HISS gives an O vacancy with added 2 H near the interface of amorphous HfO2 on amorphous SiO2 (model 2) (0.3 Å into the amorphous HfO2 from interface 1) (remark: one site in one model; a metastable level in HSE06; the passivant doesn't stay bonded at the defect; includes a wider rearrangement of the stack; an unsure charge correction; its depth differs with its charge; the same calculation in HSE06 missed its lab check) a (+3/+2) charge transition level above the a-HfO2 VBM of 1.59 eV.